formula & symmetry & case & theory & remark & result \\
\hline
trigonal ordered Ge$_{1.5}$Si$_{1.5}$N$_4$ & P3 & point defect v$_\text{N}$[0] (site 3 of 8), 28 atoms/cell & PBEsol & - & net spin moment of the cell 1 μB; largest spin moment on one atom 0.107 μB \\
Mg2ZnO3 & P-6m2 & Au substituting for Mg (site 3 of 3), 1 in 16 & PBEsol+U & - & net spin moment of the cell 1 μB; largest spin moment on one atom 0.345 μB \\
rhombohedral Al$_3$O$_6$Sc & R3 & point defect v$_\text{Al}$[0] (site 2 of 3), 40 atoms/cell & optB86b-vdW & - & net spin moment of the cell 3 μB; largest spin moment on one atom 0.293 μB \\
rhombohedral KPt$_2$Se$_3$ & R$\bar{3}$m & point defect Cu$_\text{Pt}$ (6-fold site), 1/8 substitution & PBE & doubtful & net spin moment of the cell 1 μB; largest spin moment on one atom 0.175 μB \\
MnS & Cmc21 & Se substituting for S, 1 in 16 & r2SCAN+rVV10 & - & net spin moment of the cell 0.000 μB; largest spin moment on one atom 4.090 μB \\
C14 Co$_2$Ta & P6$_3$/mmc & point defect Al$_\text{Co}$ (site 2 of 2), 1/24 substitution & PBE & doubtful & net spin moment of the cell 6.46 μB \\
trigonal Ga$_4$In$_4$SSe$_7$ & P3m1 & point defect Zn$_\text{In}$ (site 2 of 4), 25% Zn-doped & HSE06 & doubtful & net spin moment of the cell 0.125 μB; largest spin moment on one atom 0.086 μB \\
GaAlP2 & Pmn21 & neutral Al vacancy, 32-atom cell & HSE06 & doubtful & net spin moment of the cell 3 μB \\
orthorhombic ordered W$_{0.5}$Mo$_{0.5}$O$_3$ & Amm2 & substitutional vanadium on the Mo site, 1/4 substitution & PBE & doubtful & net spin moment of the cell 0.325 μB; largest spin moment on one atom 0.031 μB \\
rock-salt BrLi & - & point defect Mn$_\text{Li}$, 3.7% Mn-doped & PBE & doubtful: the moment doesn't fit the electron count, so bands are partly filled on this k-mesh & net spin moment of the cell 4.25 μB; largest spin moment on one atom 3.682 μB \\
rhombohedral ordered Mg$_{0.4}$Zn$_{0.6}$O & R$\bar{3}$m & point defect Cu$_\text{Zn}$ (site 2 of 2), 1/12 substitution & r²SCAN & - & net spin moment of the cell 1 μB; largest spin moment on one atom 0.630 μB \\
w-BN & - & point defect B$_\text{i}$[0], 48 atoms/cell & PBE & doubtful: the cell isn't fully relaxed & net spin moment of the cell 1 μB; largest spin moment on one atom 0.364 μB \\